Simulation summary

Formula	Space group	System	Theory	Result	experiment
orthorhombic SrCaSn	#62	-	DFT (r2SCAN)	density 3.90 g/cm³; energy above competing phases -36 meV/atom; cohesive energy 3.19 eV/atom	-
cubic K2Ge2Te3	#198	-	r2SCAN+rVV10	density 4.18 g/cm³; energy above competing phases 98 meV/atom; cohesive energy 3.04 eV/atom	-
cubic Mn3AlB	#221	-	DFT (r2SCAN)	density 5.16 g/cm³; cohesive energy 4.07 eV/atom; states at Fermi level 0.439 per eV per atom	-
orthorhombic CsSrI3	#62	-	DFT (r2SCAN)	density 3.96 g/cm³; energy above competing phases 5 meV/atom; cohesive energy 3.16 eV/atom	CsSrI3 (Cmcm): density 4.25 g/cm³ (single crystal, Eu-doped)
monoclinic AlVO2(BO3)	#9	-	r2SCAN+U	density 4.02 g/cm³; energy above competing phases 36 meV/atom	-
orthorhombic LaAgMgSe3	#62	-	DFT (r2SCAN)	density 5.95 g/cm³; energy above competing phases 50 meV/atom; cohesive energy 4.15 eV/atom	-
trigonal Co3WN5	#156	spin polarization neglected	DFT (r2SCAN)	density 7.97 g/cm³; cohesive energy 5.11 eV/atom; states at Fermi level 0.554 per eV per atom	-
Fe3Se2S	Pmmn	-	DFT (r2SCAN)	density 4.61 g/cm³; cohesive energy 4.12 eV/atom	-
monoclinic MgSc2SiN4	#11	-	DFT (r2SCAN)	density 3.60 g/cm³; cohesive energy 5.67 eV/atom	-
rhombohedral Bi2ZnZrO6	#146	-	r2SCAN+rVV10	density 8.22 g/cm³; energy above competing phases 69 meV/atom; cohesive energy 5.06 eV/atom	-
orthorhombic Cu2Cd3O5	#71	-	r2SCAN+U	density 7.65 g/cm³; energy above competing phases 113 meV/atom	-
orthorhombic Ba2CaRuSb3	#47	-	DFT (r2SCAN)	density 6.08 g/cm³; energy above competing phases 253 meV/atom; cohesive energy 3.65 eV/atom; states at Fermi level 0.57 per eV per atom	-